Compound & Space group & Case & Functional & Result \\
\hline
orthorhombic SrAu$_{2}$GeO$_{4}$ & I222, no. 23 & -3% axial strain along [010] at fixed cross-section & DFT-r2SCAN & strain energy 6.457 meV/atom; uniaxial stress σ (positive in tension) -3.938 GPa \\
orthorhombic LaFeCuAl$_{5}$ & Imm2, no. 44 & strained +6.75% in shear between [001] and [010] & MACE-MPA-0 (machine-learned potential) & strain energy 11.46 meV/atom; τ 3.079 GPa \\